formula  case  theory  remark  gallium-71 quadrupolar coupling C_Q [MHz]
a-InGaZnO (In:Ga:Zn = 1:3:2)  Ga atom (bonded to 4 O at 1.81 to 1.87 Å) (the higher in coupling of 2 such), undefected host, quenched structure no. 8  HSE06 on r²SCAN geometries  such values missed their lab check; a learned potential made the glass  15.5